Relaxed structures from a DFT study of interstitial C near the interface of SiO2 on 4H-SiC(11-20)

They can include metastable forms and reference structures, such as a clean host or a free molecule. Learned potentials proposed many of the starting structures, and made any amorphous part.

A periodic cell (C81H4O57Si106, charge -1, net moment 1 μB), relaxed in r2SCAN:
248
Lattice="10.6618 0 0 0 10.0772 0 0.455 0.5969 26.1351" pbc="T T T"
C 8.09 2.12 0.486
Si 2.794 0.159 0.611
C 2.811 2.081 0.573
C 4.534 7.08 0.638
C 10.038 7.224 0.629
Si 6.322 7.624 0.627
C 6.41 9.521 0.579
Si 8.111 0.221 0.667
Si 6.316 2.726 0.749
Si 4.556 5.19 0.707
C 1.076 9.517 0.732
Si 1.008 2.641 0.765
C 0.923 4.536 0.761
C 6.32 4.596 0.789
Si 9.906 5.352 0.75
Si 1.155 7.669 0.857
Si 5.437 0.153 2.139
Si 9.011 2.737 2.115
Si 9.03 7.778 2.103
Si 0.118 0.172 2.209
C 5.451 2.04 2.238
Si 3.687 2.672 2.179
C 3.67 4.554 2.225
C 9.02 4.622 2.237
C 7.252 7.111 2.168
Si 3.699 7.713 2.232
C 3.664 9.619 2.179
C 9.002 9.666 2.173
C 0.112 2.058 2.253
Si 1.895 5.168 2.282
Si 7.243 5.224 2.282
C 1.965 7.037 2.344
C 9.892 7.126 3.579
Si 2.796 0.165 3.744
Si 8.114 0.21 3.712
C 2.79 2.061 3.734
C 8.123 2.085 3.683
C 4.599 7.098 3.743
Si 6.354 7.73 3.72
C 6.348 9.616 3.696
Si 1.003 2.685 3.796
Si 6.349 2.688 3.765
C 1.006 4.571 3.813
C 6.342 4.575 3.788
Si 4.573 5.198 3.771
Si 9.891 5.229 3.806
Si 1.016 7.709 3.816
C 1.022 9.603 3.751
Si 8.957 7.783 5.049
Si 0.133 0.148 5.303
Si 5.473 0.168 5.276
C 0.13 2.044 5.324
C 5.474 2.062 5.307
Si 3.692 2.684 5.291
Si 9.007 2.675 5.277
C 8.995 4.529 5.312
C 3.696 4.574 5.31
Si 1.91 5.209 5.341
Si 7.254 5.196 5.318
C 1.965 7.1 5.344
C 7.224 7.103 5.255
Si 3.728 7.722 5.303
C 3.699 9.612 5.285
C 8.995 9.648 5.253
C 10.035 6.913 6.116
Si 2.81 0.156 6.839
Si 8.135 0.158 6.838
C 2.813 2.047 6.837
C 8.135 2.049 6.837
Si 9.992 5.204 6.844
C 4.622 7.103 6.846
Si 6.399 7.726 6.837
C 6.362 9.612 6.828
Si 1.035 2.674 6.863
Si 6.367 2.69 6.853
C 1.079 4.54 6.875
C 6.365 4.582 6.864
Si 4.593 5.206 6.854
Si 1.112 7.706 6.935
C 1.02 9.597 6.856
C 10.168 6.98 7.535
C 5.48 2.068 8.401
C 10.8 2.06 8.413
Si 3.699 2.687 8.379
Si 9.019 2.687 8.39
C 3.714 4.572 8.401
C 9.026 4.556 8.392
Si 1.934 5.216 8.41
Si 7.277 5.206 8.397
C 7.276 7.11 8.404
Si 3.767 7.729 8.406
C 3.711 9.618 8.387
C 9.01 9.649 8.417
Si 10.8 10.242 8.402
Si 5.482 10.251 8.383
C 2.037 7.105 8.464
Si 9.027 7.785 8.615
C 2.801 2.063 9.914
Si 6.361 2.699 9.95
Si 4.606 5.207 9.936
Si 9.923 5.231 9.922
C 4.636 7.101 9.941
Si 6.392 7.731 9.945
C 6.359 9.624 9.939
Si 2.805 10.245 9.925
C 8.13 2.076 9.952
Si 1.022 2.7 9.953
C 1.039 4.589 9.954
C 6.38 4.584 9.95
Si 1.057 7.727 9.963
C 1.027 9.623 9.95
Si 8.129 10.272 9.954
C 9.94 7.12 10.104
Si 3.679 2.687 11.445
C 5.456 2.075 11.499
C 10.785 2.088 11.528
Si 9.014 2.706 11.482
C 3.708 4.569 11.477
C 9.051 4.588 11.483
Si 1.938 5.218 11.491
Si 7.276 5.214 11.483
C 1.951 7.111 11.502
C 7.3 7.114 11.488
Si 3.723 7.717 11.453
C 3.69 9.609 11.475
C 9.015 9.638 11.5
Si 5.454 10.259 11.473
Si 10.794 10.265 11.493
Si 9.067 7.749 11.574
C 2.745 2.042 12.931
C 4.662 7.043 12.932
C 8.092 2.06 13.024
C 6.388 4.58 13.044
Si 4.606 5.167 13.019
Si 9.958 5.241 13.002
Si 1.086 7.75 13.046
Si 6.393 7.747 12.983
C 1.008 9.627 13.037
C 6.314 9.639 13.015
Si 2.775 10.239 13.006
Si 8.092 10.243 13.024
Si 1.027 2.733 13.076
Si 6.339 2.698 13.057
C 1.09 4.63 13.073
C 9.969 7.124 13.104
Si 3.864 7.687 14.422
Si 3.572 2.601 14.454
Si 8.981 2.742 14.467
C 9.043 4.62 14.516
Si 7.292 5.309 14.523
C 7.268 7.17 14.537
C 3.729 9.529 14.503
C 8.991 9.573 14.515
Si 10.705 10.226 14.536
C 5.361 2.047 14.587
C 10.727 2.045 14.607
C 3.729 4.505 14.608
Si 1.995 5.333 14.621
C 2.087 7.213 14.564
Si 9.028 7.715 14.603
Si 5.455 10.23 14.601
H 8.509 9.97 15.416
H 2.874 2.089 15.649
O 4.755 7.269 15.767
O 3.065 9.491 15.832
O 5.473 2.702 15.904
O 6.437 5.015 15.889
O 0.962 5.07 15.854
O 9.681 6.928 15.942
O 0.567 9.472 15.893
O 6.198 9.473 15.866
O 8.456 2.343 15.991
O 0.347 2.435 16.021
Si 4.988 4.294 16.003
Si 10.016 5.321 15.956
Si 6.291 7.825 15.993
Si 1.793 8.414 15.978
Si 9.691 2.804 16.966
O 9.613 4.42 17.26
O 4.343 4.63 17.436
O 1.664 7.605 17.363
O 6.926 7.484 17.453
O 9.68 2.051 18.362
Si 7.159 8.141 18.922
Si 4.544 4.278 18.989
Si 1.73 7.796 18.957
O 8.6 8.901 18.952
O 3.312 8.023 19.229
O 5.852 9.08 19.153
O 4.011 2.798 19.272
O 0.633 8.933 19.347
O 6.111 4.33 19.357
O 3.675 10.423 19.621
O 1.388 6.482 19.849
Si 9.305 2.11 19.928
O 3.727 5.3 19.91
Si 4.401 9.028 19.858
Si 9.829 9.216 19.983
Si 3.289 1.75 20.235
O 1.702 2.02 20.234
O 7.751 2.449 20.158
O 7.197 7.105 20.155
O 9.682 0.659 20.486
Si 6.866 3.701 20.646
O 10.153 3.208 20.748
Si 2.452 5.707 20.807
Si 0.98 2.984 21.315
O 7.74 4.87 21.316
O 9.7 8.37 21.34
O 1.722 4.413 21.42
O 4.599 8.653 21.415
Si 7.175 6.353 21.588
O 5.79 3.263 21.745
O 3.707 1.794 21.791
O 3.015 6.62 22.024
O 5.653 6.354 22.152
Si 4.412 7.371 22.385
Si 4.99 2.215 22.66
O 8.11 6.999 22.734
O 1.011 2.287 22.784
Si 8.981 8.358 22.781
O 5.896 0.929 22.951
O 7.978 9.583 23.078
Si 7.189 0.665 23.89
O 8.068 2.033 23.889
O 4.42 7.899 23.902
O 10.157 8.324 23.889
O 4.523 2.899 24.03
O 10.031 3.767 24.017
Si 0.848 3.13 24.159
O 2.216 4.016 24.323
O 7.574 4.561 24.4
Si 8.63 3.308 24.723
Si 3.626 3.665 25.119
Si 10.313 9.001 25.343
O 6.467 10.47 25.341
O 7.427 7.413 25.427
Si 3.955 8.356 25.37
O 4.303 5.097 25.514
Si 7.748 5.789 25.48
O 0.966 9.988 25.496
O 3.869 9.996 25.467
O 9.139 10.121 25.471
O 0.741 2.463 25.631
O 9.358 5.633 25.649
H 5.999 2.878 25.723
O 2.463 7.753 25.669
H 1.916 5.528 26.032

A periodic cell (C81H4O57Si106, charge +2), relaxed in r2SCAN:
248
Lattice="10.6618 0 0 0 10.0772 0 0.455 0.5969 26.1351" pbc="T T T"
C 8.101 2.129 0.506
Si 2.797 0.168 0.595
C 2.822 2.086 0.569
C 4.55 7.087 0.64
Si 6.34 7.639 0.629
C 6.409 9.535 0.59
Si 8.11 0.23 0.683
Si 1.018 2.64 0.732
Si 6.329 2.738 0.74
C 0.931 4.54 0.744
Si 4.575 5.198 0.686
C 10.051 7.236 0.725
C 1.081 9.525 0.739
C 6.339 4.61 0.791
Si 9.922 5.37 0.75
Si 1.173 7.685 0.853
Si 5.433 0.164 2.13
Si 9.018 2.749 2.103
Si 0.112 0.182 2.195
C 0.113 2.061 2.238
C 5.459 2.052 2.241
Si 3.695 2.674 2.155
C 3.686 4.56 2.219
C 9.034 4.64 2.249
Si 1.916 5.175 2.231
C 7.28 7.122 2.196
Si 3.717 7.72 2.216
Si 9.045 7.792 2.199
C 3.661 9.622 2.182
C 9 9.678 2.215
Si 7.255 5.237 2.273
C 1.974 7.048 2.349
Si 2.79 0.168 3.726
Si 8.09 0.241 3.715
C 2.791 2.057 3.726
C 8.132 2.128 3.707
Si 1.01 2.677 3.747
Si 4.602 5.193 3.744
C 4.64 7.095 3.733
Si 6.381 7.748 3.713
C 6.335 9.631 3.702
Si 6.345 2.694 3.76
C 1.008 4.548 3.762
C 6.366 4.581 3.795
Si 9.907 5.238 3.778
C 9.911 7.142 3.791
Si 1.034 7.73 3.798
C 1.009 9.624 3.778
Si 2.005 5.11 5.187
C 2.075 6.976 5.198
Si 8.931 7.827 5.232
Si 5.455 0.166 5.273
Si 10.707 0.238 5.25
C 0.122 2.121 5.317
C 5.471 2.051 5.309
Si 3.695 2.637 5.276
Si 9 2.738 5.283
C 3.738 4.519 5.301
C 9.032 4.64 5.332
Si 7.235 5.229 5.318
C 7.223 7.123 5.289
Si 3.782 7.714 5.26
C 3.667 9.594 5.284
C 8.951 9.692 5.266
Si 8.091 0.214 6.838
C 2.768 2.027 6.832
C 8.125 2.102 6.834
C 4.593 7.087 6.842
C 9.827 7.362 6.841
Si 6.359 7.738 6.841
C 0.814 9.583 6.839
C 6.334 9.621 6.829
Si 2.751 10.17 6.835
Si 1.021 2.703 6.86
Si 6.343 2.692 6.852
C 6.368 4.585 6.863
C 1.083 4.76 6.872
Si 4.597 5.182 6.853
Si 9.891 5.289 6.859
Si 1.504 6.889 6.886
C 0.374 8.198 6.857
Si 10.707 0.232 8.444
C 5.469 2.051 8.395
C 10.785 2.119 8.407
Si 3.694 2.636 8.389
Si 8.998 2.73 8.387
C 3.744 4.516 8.404
C 9.037 4.634 8.385
Si 7.241 5.226 8.408
C 7.228 7.119 8.393
Si 3.783 7.713 8.427
C 3.663 9.591 8.383
C 8.955 9.681 8.409
Si 5.453 10.243 8.385
Si 8.94 7.819 8.465
Si 2.013 5.104 8.56
C 2.083 6.97 8.567
C 2.787 2.05 9.918
C 8.122 2.101 9.933
C 6.38 4.58 9.946
Si 9.916 5.227 9.947
C 4.631 7.091 9.943
C 9.923 7.125 9.91
C 0.998 9.629 9.915
C 6.327 9.628 9.936
Si 2.783 10.238 9.939
Si 1.013 2.676 9.996
Si 6.341 2.694 9.957
C 1.021 4.553 9.996
Si 4.614 5.194 9.963
Si 1.035 7.734 9.963
Si 6.376 7.741 9.963
Si 8.089 10.289 9.96
C 5.445 2.074 11.495
C 10.77 2.076 11.532
Si 3.669 2.681 11.463
Si 9.003 2.706 11.49
C 3.701 4.566 11.479
C 9.044 4.594 11.471
Si 1.936 5.215 11.531
Si 7.266 5.215 11.495
C 1.924 7.112 11.485
C 7.294 7.112 11.466
Si 3.707 7.715 11.465
Si 9.054 7.749 11.494
C 3.667 9.603 11.471
C 8.996 9.635 11.468
Si 5.43 10.259 11.485
Si 10.773 10.26 11.505
C 2.736 2.04 12.935
C 4.649 7.041 12.925
C 8.085 2.058 13.009
C 6.382 4.578 13.036
Si 4.601 5.164 13.041
Si 9.954 5.241 13.004
C 9.956 7.124 13.023
Si 6.384 7.746 12.987
C 0.993 9.625 13.027
C 6.299 9.637 13.007
Si 2.759 10.238 13.02
Si 8.076 10.238 13.019
Si 1.02 2.729 13.098
Si 6.331 2.696 13.066
C 1.083 4.626 13.081
Si 1.074 7.751 13.052
Si 3.856 7.686 14.433
Si 3.568 2.599 14.471
Si 8.973 2.74 14.469
C 9.038 4.619 14.5
Si 7.289 5.306 14.527
C 7.261 7.166 14.524
C 3.716 9.528 14.507
C 8.982 9.566 14.491
Si 10.691 10.225 14.543
C 5.356 2.045 14.59
C 10.717 2.042 14.611
C 3.725 4.502 14.614
Si 1.996 5.332 14.642
C 2.074 7.211 14.558
Si 9.017 7.71 14.562
Si 5.444 10.227 14.615
H 8.491 9.942 15.397
H 2.857 2.078 15.653
O 4.759 7.261 15.758
O 3.058 9.48 15.831
O 5.459 2.694 15.903
O 6.435 5.003 15.88
O 0.959 5.054 15.858
O 9.705 6.927 15.872
O 0.559 9.467 15.883
O 6.199 9.466 15.857
O 8.44 2.342 15.978
O 0.327 2.437 16.013
Si 4.985 4.289 16.028
Si 10.015 5.316 15.953
Si 6.294 7.819 16.009
Si 1.781 8.408 15.999
Si 9.669 2.799 16.974
O 9.587 4.421 17.243
O 4.341 4.627 17.449
O 6.948 7.472 17.448
O 1.649 7.591 17.367
O 9.667 2.043 18.359
Si 7.167 8.124 18.936
Si 4.548 4.268 19.009
Si 1.731 7.78 18.973
O 8.612 8.87 18.972
O 5.854 9.057 19.137
O 3.316 8.003 19.219
O 4.029 2.78 19.272
O 6.118 4.332 19.363
O 0.638 8.917 19.363
O 3.676 10.405 19.622
Si 9.3 2.093 19.933
O 3.726 5.281 19.931
O 1.389 6.463 19.857
Si 4.405 9.01 19.851
Si 9.838 9.199 20.005
Si 3.294 1.734 20.229
O 1.708 2.016 20.224
O 7.748 2.434 20.16
O 7.196 7.091 20.171
O 9.682 0.646 20.491
Si 6.873 3.692 20.647
O 10.151 3.196 20.745
Si 2.448 5.692 20.822
Si 0.981 2.974 21.301
O 7.748 4.852 21.333
O 1.718 4.401 21.445
O 9.719 8.369 21.38
O 4.611 8.632 21.408
Si 7.178 6.333 21.599
O 3.704 1.78 21.792
O 5.798 3.252 21.75
O 3.014 6.608 22.04
O 5.659 6.332 22.175
Si 4.417 7.352 22.373
Si 4.992 2.2 22.645
O 1.006 2.272 22.779
O 8.108 6.979 22.76
Si 8.986 8.332 22.806
O 5.895 0.913 22.961
O 7.996 9.564 23.13
Si 7.185 0.654 23.889
O 8.074 2.018 23.917
O 4.431 7.891 23.9
O 4.54 2.881 24.035
O 10.043 3.777 24.038
O 10.136 8.269 23.958
Si 0.856 3.119 24.138
O 2.219 4.012 24.335
O 7.585 4.559 24.419
Si 8.641 3.304 24.708
Si 3.641 3.665 25.092
O 7.447 7.43 25.447
Si 3.966 8.358 25.35
Si 10.302 8.987 25.378
O 6.469 10.476 25.361
O 4.314 5.095 25.517
Si 7.767 5.806 25.465
O 0.973 9.957 25.515
O 3.871 9.996 25.47
O 9.154 10.121 25.518
O 0.752 2.446 25.621
H 6.008 2.882 25.723
O 9.375 5.666 25.66
O 2.479 7.745 25.689
H 1.905 5.524 25.999

A periodic cell (C81H4O57Si106), relaxed in r2SCAN:
248
Lattice="10.6618 0 0 0 10.0772 0 0.455 0.5969 26.1351" pbc="T T T"
C 8.13 2.152 0.495
Si 2.842 0.195 0.581
C 2.85 2.118 0.556
C 4.583 7.115 0.647
Si 6.375 7.66 0.648
C 6.456 9.555 0.591
Si 8.154 0.25 0.689
Si 1.049 2.683 0.732
Si 6.356 2.761 0.742
Si 4.599 5.226 0.699
C 10.082 7.264 0.73
C 1.121 9.555 0.703
C 0.965 4.581 0.756
C 6.364 4.633 0.796
Si 9.95 5.396 0.768
Si 1.206 7.715 0.884
Si 5.488 0.187 2.131
Si 9.047 2.771 2.107
Si 0.165 0.219 2.158
C 0.147 2.104 2.213
C 5.483 2.075 2.229
Si 3.719 2.707 2.158
C 3.707 4.592 2.217
C 7.303 7.142 2.207
Si 3.751 7.754 2.237
Si 9.079 7.813 2.224
C 3.714 9.657 2.154
C 9.059 9.701 2.204
C 9.055 4.661 2.253
Si 1.941 5.224 2.27
Si 7.275 5.259 2.291
C 2.01 7.093 2.38
Si 2.844 0.205 3.704
Si 8.172 0.231 3.733
C 2.811 2.101 3.715
C 8.147 2.123 3.681
Si 1.028 2.765 3.733
C 6.427 9.642 3.679
C 1.056 9.664 3.702
Si 6.373 2.716 3.752
C 1.045 4.631 3.791
C 6.369 4.607 3.796
Si 4.6 5.233 3.76
Si 9.928 5.255 3.799
C 4.641 7.125 3.759
C 9.937 7.157 3.785
Si 1.053 7.77 3.847
Si 6.413 7.761 3.751
Si 0.115 0.38 5.14
Si 5.552 0.182 5.228
C 10.744 2.214 5.205
C 3.829 9.613 5.183
C 5.499 2.077 5.282
Si 3.724 2.722 5.256
Si 8.993 2.76 5.252
C 3.708 4.603 5.297
C 9.008 4.623 5.318
Si 1.925 5.202 5.346
Si 7.245 5.244 5.332
C 7.275 7.142 5.31
Si 3.734 7.734 5.3
Si 9.063 7.762 5.331
C 9.064 9.671 5.311
C 1.935 7.128 5.389
C 1.282 10.137 6.458
Si 3.039 0.223 6.692
C 2.878 2.101 6.801
C 8.132 2.082 6.821
Si 1.017 2.551 6.824
Si 6.355 2.689 6.844
C 4.592 7.097 6.844
Si 6.364 7.734 6.846
C 6.36 9.622 6.819
Si 8.126 0.19 6.851
C 1.028 4.518 6.881
C 6.355 4.579 6.86
Si 4.583 5.202 6.854
Si 9.903 5.164 6.872
C 9.894 7.059 6.884
Si 1.056 7.501 7.007
C 0.756 9.241 7.324
C 3.662 9.588 8.336
C 5.467 2.042 8.392
C 10.746 1.999 8.414
Si 3.7 2.673 8.375
Si 8.99 2.672 8.395
C 3.708 4.542 8.397
C 9.004 4.554 8.407
Si 1.923 5.107 8.443
Si 7.228 5.191 8.406
C 7.221 7.083 8.396
Si 3.692 7.689 8.386
Si 8.986 7.703 8.416
Si 5.455 10.226 8.379
C 1.958 6.966 8.507
C 8.854 9.593 8.459
Si 10.577 10.201 8.588
C 2.768 2.032 9.891
C 8.089 2.044 9.945
C 6.342 4.555 9.948
Si 4.568 5.182 9.942
Si 9.897 5.175 9.94
C 4.573 7.075 9.922
C 9.899 7.076 9.944
Si 6.338 7.705 9.937
Si 2.751 10.219 9.895
Si 0.982 2.639 9.96
Si 6.322 2.668 9.952
C 1.002 4.517 9.971
Si 1.016 7.677 9.978
C 0.974 9.579 10.01
C 6.275 9.592 9.953
Si 8.028 10.229 9.979
Si 3.637 2.651 11.441
Si 3.671 7.685 11.448
C 5.412 2.041 11.494
C 10.744 2.043 11.534
Si 8.975 2.664 11.484
C 3.671 4.533 11.474
C 9.011 4.552 11.476
Si 1.903 5.17 11.503
Si 7.234 5.182 11.482
C 1.9 7.064 11.505
C 7.253 7.079 11.463
Si 9.021 7.709 11.487
C 3.625 9.576 11.457
C 8.962 9.596 11.492
Si 5.385 10.226 11.479
Si 10.743 10.224 11.54
C 2.705 2.007 12.925
C 4.617 7.011 12.921
C 8.052 2.022 13.018
C 6.35 4.546 13.036
Si 4.568 5.132 13.021
Si 9.922 5.203 12.995
C 9.923 7.087 13.032
Si 6.351 7.714 12.974
C 6.262 9.605 13.009
Si 2.726 10.204 13.004
Si 8.043 10.201 13.023
Si 0.987 2.694 13.085
Si 6.298 2.663 13.056
C 1.052 4.59 13.077
Si 1.043 7.711 13.05
C 0.962 9.588 13.064
Si 3.826 7.653 14.423
Si 3.534 2.567 14.453
Si 8.942 2.705 14.466
C 9.007 4.585 14.503
Si 7.256 5.275 14.516
C 7.229 7.135 14.521
C 3.686 9.495 14.497
C 8.949 9.533 14.505
C 5.322 2.014 14.585
C 10.688 2.008 14.612
C 3.694 4.471 14.607
Si 1.962 5.297 14.628
C 2.045 7.177 14.566
Si 8.987 7.676 14.556
Si 5.411 10.196 14.603
Si 10.66 10.189 14.56
H 8.456 9.902 15.412
H 2.831 2.054 15.643
O 4.728 7.239 15.761
O 3.014 9.464 15.818
O 5.435 2.667 15.9
O 0.929 5.029 15.856
O 6.406 4.979 15.879
Si 9.983 5.287 15.943
O 9.667 6.897 15.882
O 0.517 9.434 15.915
O 6.164 9.442 15.859
O 8.418 2.313 15.989
O 0.307 2.411 16.017
Si 4.957 4.26 16.007
Si 6.266 7.795 15.994
Si 1.749 8.381 15.988
Si 9.652 2.779 16.966
O 9.565 4.398 17.247
O 4.327 4.607 17.441
O 6.928 7.464 17.444
O 1.641 7.574 17.372
O 9.662 2.031 18.361
Si 7.167 8.117 18.922
Si 4.552 4.285 19
Si 1.728 7.792 18.966
O 8.612 8.867 18.968
O 5.862 9.057 19.143
O 3.309 8.036 19.215
O 4.012 2.815 19.307
O 6.124 4.336 19.35
O 0.635 8.929 19.358
O 3.718 10.431 19.621
Si 9.304 2.098 19.931
O 3.75 5.329 19.909
O 1.397 6.483 19.868
Si 4.412 9.02 19.853
Si 9.835 9.203 20.004
O 1.715 1.988 20.243
O 7.755 2.45 20.165
O 7.202 7.089 20.161
Si 3.306 1.74 20.251
O 9.673 0.648 20.494
Si 6.875 3.707 20.642
O 10.168 3.198 20.735
Si 2.469 5.707 20.812
Si 0.995 2.974 21.302
O 7.751 4.866 21.33
O 1.75 4.396 21.403
O 9.731 8.376 21.379
O 4.607 8.639 21.41
Si 7.186 6.349 21.599
O 5.79 3.269 21.733
O 3.721 1.774 21.811
O 3.026 6.609 22.042
O 5.666 6.347 22.169
Si 4.423 7.364 22.387
Si 5.011 2.218 22.657
O 8.114 7.006 22.749
O 1.026 2.3 22.783
Si 9.003 8.354 22.815
O 5.932 0.945 22.963
O 8.021 9.596 23.116
Si 7.226 0.689 23.898
O 8.109 2.055 23.9
O 4.439 7.901 23.906
O 4.56 2.918 24.029
O 10.07 3.811 24.023
O 10.153 8.287 23.958
Si 0.884 3.161 24.141
O 2.251 4.051 24.314
O 7.621 4.594 24.417
Si 8.673 3.334 24.72
Si 3.666 3.703 25.101
Si 3.995 8.379 25.37
Si 10.34 9.008 25.385
O 3.909 10.02 25.445
O 6.513 10.502 25.359
O 4.347 5.131 25.509
Si 7.798 5.829 25.487
O 7.48 7.453 25.451
O 1.015 9.975 25.476
O 9.195 10.153 25.506
O 0.785 2.485 25.611
H 6.042 2.92 25.714
O 9.408 5.689 25.666
O 2.511 7.77 25.71
H 1.942 5.581 26.02

A periodic cell (C81H4O57Si106), relaxed in r2SCAN:
248
Lattice="10.6618 0 0 0 10.0772 0 0.455 0.5969 26.1351" pbc="T T T"
C 8.099 2.125 0.486
Si 2.804 0.164 0.601
C 2.821 2.085 0.569
C 4.545 7.084 0.634
C 10.048 7.229 0.631
Si 6.331 7.63 0.621
C 6.418 9.526 0.576
Si 8.119 0.227 0.661
Si 6.325 2.73 0.742
Si 4.566 5.194 0.698
Si 9.916 5.357 0.741
C 1.085 9.522 0.725
Si 1.018 2.644 0.753
C 0.932 4.54 0.756
C 6.33 4.601 0.786
Si 1.166 7.674 0.842
Si 5.447 0.158 2.132
Si 9.019 2.742 2.105
Si 9.039 7.785 2.097
Si 0.125 0.18 2.195
C 5.461 2.045 2.237
C 0.119 2.064 2.247
Si 3.696 2.675 2.169
C 3.68 4.559 2.222
C 9.028 4.628 2.235
C 7.262 7.116 2.171
Si 3.713 7.719 2.221
C 3.674 9.623 2.176
C 9.01 9.672 2.174
Si 1.905 5.169 2.27
Si 7.25 5.228 2.275
C 1.978 7.04 2.332
C 9.904 7.135 3.587
Si 2.806 0.172 3.733
Si 8.121 0.219 3.705
C 2.797 2.066 3.73
C 8.132 2.095 3.686
C 4.608 7.101 3.744
Si 6.366 7.735 3.717
C 1.031 9.611 3.742
C 6.357 9.621 3.698
Si 1.011 2.687 3.785
Si 6.354 2.691 3.761
C 1.012 4.574 3.806
C 6.352 4.58 3.789
Si 4.58 5.199 3.764
Si 9.9 5.229 3.79
Si 1.029 7.722 3.778
Si 8.963 7.804 5.033
Si 0.14 0.161 5.289
Si 5.478 0.173 5.273
C 0.137 2.05 5.321
C 5.478 2.066 5.306
Si 3.696 2.685 5.285
Si 9.012 2.676 5.277
C 9.006 4.545 5.316
C 3.699 4.577 5.307
Si 1.916 5.198 5.329
Si 7.254 5.197 5.32
C 1.954 7.1 5.32
C 7.244 7.104 5.266
Si 3.735 7.731 5.291
C 3.701 9.616 5.282
C 9.007 9.655 5.255
C 10.026 6.895 6.154
Si 2.819 0.161 6.837
Si 8.135 0.162 6.839
C 2.817 2.046 6.834
C 8.136 2.052 6.837
C 4.612 7.105 6.843
Si 6.395 7.73 6.84
C 6.363 9.614 6.829
Si 1.043 2.662 6.862
Si 6.364 2.69 6.853
C 1.092 4.53 6.872
C 6.364 4.585 6.864
Si 10.008 5.137 6.859
Si 4.59 5.206 6.854
Si 1.177 7.724 6.896
C 1.017 9.592 6.853
C 10.087 6.926 7.51
C 5.477 2.069 8.4
C 10.801 2.059 8.411
Si 3.696 2.686 8.383
Si 9.015 2.677 8.398
C 9.022 4.549 8.401
C 3.709 4.576 8.401
Si 1.928 5.2 8.416
Si 7.268 5.201 8.403
C 1.984 7.103 8.449
C 7.265 7.107 8.409
Si 3.749 7.732 8.402
C 3.703 9.617 8.387
C 9.012 9.652 8.418
Si 10.801 10.247 8.411
Si 5.479 10.252 8.386
Si 8.996 7.802 8.643
C 2.797 2.064 9.915
Si 4.598 5.204 9.943
Si 9.916 5.223 9.94
C 4.611 7.099 9.934
C 6.352 9.623 9.939
Si 2.802 10.247 9.933
C 8.125 2.075 9.954
Si 1.019 2.696 9.961
Si 6.353 2.697 9.956
C 1.033 4.588 9.957
C 6.373 4.584 9.952
Si 1.041 7.732 9.983
Si 6.373 7.732 9.953
C 1.022 9.624 9.954
Si 8.122 10.273 9.964
C 9.926 7.121 10.1
C 5.451 2.075 11.501
C 10.779 2.089 11.53
Si 3.674 2.687 11.453
Si 9.008 2.704 11.492
C 3.701 4.569 11.48
C 9.042 4.588 11.488
Si 1.933 5.215 11.501
Si 7.266 5.213 11.492
C 1.94 7.109 11.501
C 7.285 7.113 11.487
Si 3.712 7.718 11.46
C 3.683 9.609 11.476
C 9.008 9.636 11.503
Si 5.447 10.26 11.48
Si 10.786 10.267 11.503
Si 9.053 7.749 11.583
C 2.739 2.042 12.933
C 4.652 7.043 12.932
C 8.087 2.06 13.026
C 6.38 4.579 13.047
Si 4.599 5.165 13.028
Si 9.951 5.241 13.012
Si 6.383 7.747 12.992
C 1.001 9.627 13.04
C 6.306 9.639 13.018
Si 2.767 10.24 13.013
Si 8.084 10.243 13.032
Si 1.022 2.733 13.084
Si 6.333 2.698 13.064
C 1.083 4.63 13.076
C 9.959 7.124 13.104
Si 1.076 7.75 13.055
Si 3.856 7.687 14.428
Si 3.567 2.6 14.461
Si 8.975 2.742 14.475
C 9.036 4.619 14.52
Si 7.285 5.308 14.53
C 7.26 7.169 14.539
C 3.721 9.529 14.506
C 8.983 9.572 14.518
Si 10.698 10.226 14.545
C 5.355 2.047 14.592
C 10.722 2.045 14.611
C 3.722 4.504 14.612
Si 1.99 5.333 14.629
C 2.079 7.213 14.565
Si 9.019 7.714 14.61
Si 5.447 10.23 14.61
H 8.501 9.968 15.42
H 2.865 2.085 15.651
O 4.749 7.267 15.767
O 3.058 9.489 15.833
O 5.465 2.701 15.907
O 6.43 5.012 15.891
O 0.955 5.067 15.856
O 9.676 6.927 15.941
O 0.561 9.469 15.896
O 6.192 9.472 15.868
O 8.452 2.34 15.994
O 0.342 2.437 16.02
Si 4.981 4.293 16.013
Si 10.009 5.319 15.965
Si 6.284 7.823 16.002
Si 1.786 8.412 15.988
Si 9.687 2.8 16.973
O 9.605 4.416 17.263
O 4.335 4.63 17.442
O 1.659 7.597 17.365
O 6.925 7.48 17.454
O 9.683 2.043 18.365
Si 7.159 8.142 18.925
O 8.602 8.898 18.948
Si 4.543 4.274 18.996
Si 1.73 7.793 18.963
O 5.852 9.08 19.147
O 3.315 8.015 19.225
O 4.026 2.787 19.268
O 0.635 8.932 19.347
O 6.111 4.337 19.357
O 3.666 10.415 19.624
Si 9.303 2.104 19.931
O 3.719 5.286 19.92
O 1.387 6.481 19.856
Si 4.401 9.024 19.855
Si 9.83 9.212 19.982
Si 3.291 1.747 20.231
O 1.706 2.03 20.228
O 7.75 2.447 20.151
O 7.199 7.109 20.159
O 9.68 0.653 20.49
Si 6.87 3.701 20.641
O 10.15 3.202 20.752
Si 2.447 5.704 20.816
Si 0.979 2.984 21.313
O 7.747 4.867 21.314
O 9.7 8.364 21.338
O 1.712 4.416 21.436
O 4.605 8.647 21.411
Si 7.178 6.348 21.587
O 5.797 3.262 21.744
O 3.708 1.794 21.789
O 3.018 6.618 22.031
O 5.657 6.345 22.153
Si 4.418 7.365 22.378
Si 4.994 2.214 22.651
O 8.111 6.994 22.74
O 1.015 2.281 22.783
Si 8.983 8.352 22.777
O 5.897 0.926 22.95
O 7.985 9.579 23.086
Si 7.191 0.664 23.883
O 8.073 2.03 23.891
O 4.436 7.898 23.898
O 10.16 8.317 23.89
O 4.534 2.896 24.029
O 10.039 3.77 24.018
Si 0.855 3.127 24.151
O 2.221 4.016 24.326
O 7.579 4.561 24.4
Si 8.637 3.308 24.712
Si 3.636 3.667 25.108
Si 10.321 9.003 25.334
O 6.474 10.473 25.342
O 7.44 7.418 25.43
Si 3.967 8.359 25.358
O 4.311 5.099 25.512
Si 7.757 5.794 25.471
O 0.98 9.983 25.49
O 3.879 9.998 25.464
O 9.154 10.126 25.475
O 0.749 2.461 25.628
O 9.366 5.638 25.647
H 6.006 2.878 25.721
O 2.476 7.752 25.663
H 1.923 5.53 26.026
